DFT results

gas-phase dissociative ionization e⁻ + SiMe2(OSiMe3) → SiMe(OSiMe3)⁺ + CH3 + 2 e⁻ by CCSD(T)//ωB97X-D3(BJ) (remark: not checked against measurements) => thermochemical threshold energy at 0 K 9.90 eV